First-principles data

β-Si$_3$N$_4$(0001) surface terminated with 6.0 OH nm⁻² and 6.0 NH nm⁻², reaction OH* + Hacac → acac* + H2O (Hacac = acetylacetone (enol)), 1.50 nm² supercell / r2SCAN+rVV10 (remark: the slab has a lower form) / product-state length of the newly formed Si–O bond: 1.66 angstrom
wurtzite-structure Al$_{0.75}$Sc$_{0.25}$N with 12.5% cation-site occupancy by zirconium and 4.17% charge-compensating metal-site vacancies, zero stress, single Al$_{28}$Sc$_{12}$Zr$_6$N$_{48}$ SQS, monodomain state / r²SCAN (remark: not checked against measurements) / elastic stiffness coefficient c11 (Voigt notation): 280 GPa / elastic stiffness coefficient c12 (Voigt notation): 155 GPa / elastic stiffness coefficient c13 (Voigt notation): 121 GPa / elastic stiffness coefficient c33 (Voigt notation): 198 GPa / elastic stiffness coefficient c44 (Voigt notation): 108 GPa
one antimony atom substituting for silicon in the uppermost plane of the silicon-terminated (112) face of tetragonal WSi$_2$ / rev-vdW-DF2 / signed vertical distance of Sb above the clean slab's top atoms: 0.58 angstrom / Δr(Sb) relative to the lattice site: 0.59 angstrom / shortest Sb–Si distance: 2.74 angstrom / shortest Sb–W distance: 2.86 angstrom / net Bader charge of Sb: 0.10 e / maximum atomic displacement d$_{max}$ in the host: 0.20 angstrom
CaSi$_2$ (space group R-3m, no. 166), calcium vacancy defect / r²SCAN (remark: this method missed its lab check on diffusion in compounds) / E$_f$,eff (300 °C, stoichiometric composition): 0.99 eV
the reaction Al(CH3)3I* → Al(CH3)2I* + CH3* on Al-terminated Al3Ti(110) / harmonic transition-state theory on optB88-vdW//rev-vdW-DF2 (remark: the same calculation in rev-vdW-DF2 missed its lab check on barriers; only an estimate, as no saddle converged) / log10(k$_1$/s⁻¹), forward step, T = 200 °C: 9.3 / log10(k$_1$/s⁻¹), forward step, T = 300 °C: 10.0 / log10(k$_1$/s⁻¹), forward step, T = 400 °C: 10.4
thermal ALD of Ir on Ir(111) using sequential pulses of CpIr(C2H4)2, HI and H$_2$, doses: 10 Pa for 2 s then 100 Pa for 10 s then 100 Pa for 10 s, with 5 s purges / a mean-field microkinetic model on r2SCAN+rVV10//rev-vdW-DF2 (worse than guessing on published processes) (remark: this model missed its lab check; the model has no sink for the precursor's carbon, so any that stays limits growth) / lower bound of the atomic layer deposition temperature window, scanned over 50–400 °C: 225 °C
6-atom Ag cluster on θ-TaN(0001) with a full layer of NH in the sites of the next N, lowest-energy geometry found, no chemical reaction with the support / PBEsol (remark: the same calculation in r2SCAN+rVV10 missed its lab check; a larger cell may hold a lower, longer shape; an idealized termination) / per-atom dissociation energy of the supported cluster into isolated adatoms: 1.28 eV / dissociation energy for loss of one atom as an isolated adatom: 1.62 eV / excess energy per atom relative to the bulk metal: 1.30 eV / E$_b$/n relative to isolated gas-phase atoms (positive = bound): 1.78 eV / energy to split into supported clusters of 4 and 2 atoms: 1.68 eV / energy to split into supported clusters of 3 and 3 atoms: 1.61 eV
H$_2$ on CH$_3$-passivated amorphous SiO$_2$ with 4.1 Si-bound CH$_3$ groups per square nanometre, not dissociated, surface concentration 0.69E14 cm-2 / HSE06-D3//r2SCAN+rVV10 (remark: not checked against measurements; one small patch, and a learned potential made the glass) / adsorption energy E$_{ads}$ (negative = exothermic): -0.12 eV
C substituting for Si at the (111) twin boundary in MnP-type NiSi, one solute atom per 1.14 nm² / RPBE (remark: not checked against measurements; the cut leaves faces that lie above the crystal's plain ones) / ΔW$_{sep}$ per solute atom (Rice-Wang), solute at the most stable site of either fracture surface, negative for embrittlement: -0.71 eV
porous OSG (SiCOH) with CH3/Si = 2/3 (Si$_{27}$C$_{18}$O$_{45}$H$_{54}$ cell), one triplet O2 molecule, single-cell bottleneck, center-to-nearest-atom distance 2.79 Å in the pristine glass, closest approach 2.81 Å between O and H / r2SCAN+rVV10 (remark: the glass is a bond-switching model; the search can miss sites where the gas takes an electron or reacts; the top is approximate, as no saddle converged) / hop length d over the migration barrier: 3.0 angstrom / Δr$_{max}$ of the glass atoms (initial to final state of the jump): 0.1 angstrom / single-hop migration barrier from the shallower site (coarser settings): 0.01 eV / activation energy for that single hop out of the deeper well (coarser computational settings): 0.02 eV
gaseous Hf(NEt2)2, name: bis(diethylamido)hafnium / ωB97M-V//ωB97X-D3(BJ) (remark: more diffuse functions might bind the anion more) / Hf-centred 5d character of the orbital holding the additional electron in the structurally relaxed anion: 92 % / contribution from outside the free atoms' occupied shells to the extra electron's orbital in the optimised anion: 6 % / rms radius of the added electron's orbital at the anion equilibrium geometry: 1.8 angstrom
normal As-As bond close to the interface between Al$_2$O$_3$ and the As-terminated In$_{0.5}$Ga$_{0.5}$As(001) surface, 1.2 Å into the In0.5Ga0.5As from interface 1, the upper As-terminated (001) face of In0.5Ga0.5As against Al2O3, total charge 0, reaction: among the atoms of As-As + H2, a step that breaks As-As and H-H and forms As-H and As-H / r²SCAN (remark: one path at one site in one model; a more direct path may be much lower; not checked against measurements) / ΔE$_{TS}$ vs. neutral site + H$_2$(g): 1.17 eV